compound, space group, case, functional, result
Bi₃SbS₂Se₂Te₂, "Cm, monoclinic", -, rev-vdW-DF2, formation energy -0.35 eV per atom
In₈TeS₂Se₅, -, "neutral Vac_In (site 1 of 8) in a sheet, 32-atom supercell", GGA-PBEsol, calculated maximum bandgap in the neighbourhood of the Fermi energy 0.683 eV; calculated energy separation between the highest filled and lowest empty states 0.000 eV
Ti₄Nb₃Pd, "Pmmm, orthorhombic", -, HSE, D(E) averaged from about 0.4 eV below to about 0.4 eV above EF 1.153 states/eV per atom
Cs2Sb, Pnma, "(100) surface, 16.0 Å film", HSE, calculated Eg 0.32 eV